| Crystal | Space group | Case | Functional | Result |
|---|---|---|---|---|
| NbAl | P4/mmm | - | PBEsol+SOC | electronic DOS in a window of about ±0.2 eV centered on the Fermi energy 0.528 states/eV per atom; mean magnitude of the group velocity on the Fermi surface 5.489 10⁵ m/s |
| Ru3Rh | P-6m2, no. 187 | - | DFT (PBE) | ΔE_f 0.00 eV/atom |
| TiVN2 | Pmm2, no. 25 | +2% isotropic strain within the (010) plane | r2SCAN meta-GGA | cell length a 2.716 Å; unit-cell parameter b 2.788 Å; c-axis length 4.974 Å; calculated density 5.591 g/cc; mean nearest-neighbour distance 2.108 Å; d_min(V–first shell) 2.096 Å |
| LaFeGe | P-62m, no. 189 | - | DFT (PBEsol) | calculated density 7.160 g/cc; mean nearest-neighbour distance 2.719 Å; cell length a 7.000 Å; c-axis length 4.384 Å; La-site bond length averaged over the 15 nearest neighbours 3.331 Å |